Formula	Symmetry	System	Method	E_vac − E_F [eV]
hexagonal scandium iridium boride (ScIr3B2)	P6/mmm, hexagonal	(10-10) surface, outermost layer B, subsurface 2 Ir	r²SCAN	5.27
orthorhombic intermetallic La3In5(111) surface	Cmcm, orthorhombic	outermost layer La, subsurface La and 2 In	r²SCAN	3.01
tetragonal intermetallic LaPd4Pt2(110) surface	I4/mmm, tetragonal	outermost layer LaPd2, subsurface Pd	r²SCAN	3.62
cubic tin germanide (SnGe7)	P-43m, cubic	(100) surface, outermost layer 2 Ge, subsurface 2 Ge and 2 Ge	r²SCAN	4.61
δ′-LiAl3(110) surface	-	outermost layer half a plane of Al, subsurface LiAl	r²SCAN	3.96
monoclinic BaIrO3(20-1) surface	C2/m, monoclinic	outermost layer 2 O (out of IrO2), subsurface Ir	r²SCAN	4.52
tetragonal intermetallic TiPt5Ga(001) surface	P4/mmm, tetragonal	outermost layer half a plane of Ga, subsurface 2 Pt	r²SCAN	4.68
trigonal intermetallic ScRh3Ga2(0001) surface	P-3m1, trigonal	outermost layer half a plane of Rh, subsurface Ga	r²SCAN	4.84